First-principles data

PBEsol predicts that Mg2CdZnS4 in P3m1 (biaxially strained by -1.2% in the (0001) plane) has an electron effective mass of 0.21 mₑ.